First-principles data

Crystal	System	Theory	Remark	Result
wurtzite GaN co-doped with Mg (12.5% of cation sites) and Sn (12.5% of cation sites)	0 GPa, Ga36Mg6Sn6N48 quasirandom supercell, single configuration, one polar domain	r2SCAN+rVV10	not checked against measurements	piezoelectric constant e33 1.05 C/m2; piezoelectric constant e31 -0.50 C/m2; piezoelectric constant e15 -0.34 C/m2; effective e31 of a clamped film -0.81 C/m2
polar o-ZrO2 with 6.25% of the cations replaced by Tm and 1.56% of the O sites left vacant as compensation	fully relaxed (zero stress), one Zr30Tm2O63 SQS realization, single ferroelectric domain, Voigt axes 1 ∥ long lattice vector and 3 ∥ P counted from fluorite	r2SCAN	not checked against measurements	piezoelectric constant e33 -1.27 C/m2; piezoelectric constant e31 -1.49 C/m2; piezoelectric constant e32 -1.72 C/m2; piezoelectric constant e15 -0.22 C/m2; piezoelectric constant e24 0.71 C/m2
polar o-HfO2 co-doped on the cation sublattice with Mg (3.12%) and Ta (6.25%)	fully relaxed (zero stress), one Hf29Ta2MgO64 SQS realization, single ferroelectric domain, Voigt axes 1 ∥ long lattice vector and 3 ∥ P counted from fluorite	LDA	not checked against measurements	piezoelectric constant e33 -1.47 C/m2; piezoelectric constant e31 -1.37 C/m2; piezoelectric constant e32 -1.37 C/m2; piezoelectric constant e15 -0.18 C/m2; piezoelectric constant e24 0.70 C/m2
polar orthorhombic Hf0.5Zr0.5O2 whose cation sites are 6.25% Gd and 3.12% Si, with 1.56% of the O sites vacant to compensate	fully relaxed (zero stress), one Zr15Hf14Gd2SiO63 SQS realization, single ferroelectric domain, Voigt axes 1 ∥ long lattice vector and 3 ∥ P counted from fluorite	LDA	not checked against measurements	piezoelectric constant e33 -0.92 C/m2; piezoelectric constant e31 -0.49 C/m2; piezoelectric constant e32 -1.07 C/m2; piezoelectric constant e15 0.14 C/m2; piezoelectric constant e24 0.83 C/m2
polar orthorhombic Hf0.5Zr0.5O2 whose cation sites are 3.12% Ga and 3.12% Sc, with 1.56% of the O sites vacant to compensate	fully relaxed (zero stress), one Hf15Zr15GaScO63 SQS realization, single ferroelectric domain, Voigt axes 1 ∥ long lattice vector and 3 ∥ P counted from fluorite	HSE06	not checked against measurements	piezoelectric constant e33 -1.14 C/m2; piezoelectric constant e31 -1.75 C/m2; piezoelectric constant e32 -1.43 C/m2; piezoelectric constant e15 -0.27 C/m2; piezoelectric constant e24 0.63 C/m2
wurtzite GaN co-doped with Be (16.7% of cation sites) and Ge (16.7% of cation sites)	0 GPa, Ga32Be8Ge8N48 quasirandom supercell, single configuration, one polar domain	r2SCAN	not checked against measurements	piezoelectric constant e33 0.53 C/m2; piezoelectric constant e31 -0.27 C/m2; piezoelectric constant e15 -0.18 C/m2; effective e31 of a clamped film -0.39 C/m2
polar orthorhombic (Pca21) HfO2 with Na on 6.25% of the cation sites and compensating vacancies on 4.69% of the O sites	stress-free, one quasi-random Hf30Na2O61 cell, single domain, axis 1 the long one and 3 along the polarization as counted from fluorite	LDA	not checked against measurements; the polar phase is strongly distorted; functionals disagree widely	piezoelectric constant e33 0.74 C/m2
wurtzite GaN doped with 16.7% Fe on the cation sites	0 GPa, Ga40Fe8N48 quasirandom supercell, single configuration, one polar domain	r2SCAN+rVV10	not checked against measurements; an electronic state is unsure	piezoelectric constant e33 0.78 C/m2; piezoelectric constant e31 -0.42 C/m2; piezoelectric constant e15 -0.26 C/m2; effective e31 of a clamped film -0.64 C/m2
polar Pca2₁ phase of Hf0.5Zr0.5O2 doped with C on 3.12% of anion sites and compensated by vacancies on 3.12% of O sites	fully relaxed (zero stress), one Hf16Zr16C2O60 SQS realization, single ferroelectric domain, Voigt axes 1 ∥ long lattice vector and 3 ∥ P counted from fluorite	HSE06	not checked against measurements	piezoelectric constant e33 -0.68 C/m2; piezoelectric constant e31 -1.20 C/m2; piezoelectric constant e32 -1.08 C/m2; piezoelectric constant e15 -0.11 C/m2; piezoelectric constant e24 0.74 C/m2
polar o-Hf0.5Zr0.5O2 co-doped on the cation sublattice with Ga (3.12%) and P (3.12%)	fully relaxed (zero stress), one Hf15Zr15GaPO64 SQS realization, single ferroelectric domain, Voigt axes 1 ∥ long lattice vector and 3 ∥ P counted from fluorite	r2SCAN	not checked against measurements	piezoelectric constant e33 -1.54 C/m2; piezoelectric constant e31 -2.50 C/m2; piezoelectric constant e32 -1.98 C/m2; piezoelectric constant e15 -0.33 C/m2; piezoelectric constant e24 0.69 C/m2
wurtzite-structure Zn0.67Mg0.33O with 8.33% cation-site occupancy by scandium and 4.17% charge-compensating metal-site vacancies	0 GPa, Zn26Mg16Sc4O48 quasirandom supercell, single configuration, one polar domain	PBEsol	not checked against measurements; functionals disagree widely	piezoelectric constant e33 2.10 C/m2
Pca2₁ Hf0.5Zr0.5O2 with 12.5% Gd on cation sites and 6.25% F on anion sites	fully relaxed (zero stress), one Hf14Zr14Gd4O60F4 SQS realization, single ferroelectric domain, Voigt axes 1 ∥ long lattice vector and 3 ∥ P counted from fluorite	PBEsol	not checked against measurements	piezoelectric constant e33 -1.30 C/m2; piezoelectric constant e31 -1.24 C/m2; piezoelectric constant e32 -1.34 C/m2; piezoelectric constant e15 -0.17 C/m2; piezoelectric constant e24 0.67 C/m2